First-principles data

[RPBE] individual In atom on the (111) surface of Cu (remark: the same calculation in r2SCAN+rVV10 missed its lab check on metal adatoms): adatom adsorption energy E_ads (gas-phase atom as zero, negative if bound) = -2.170 eV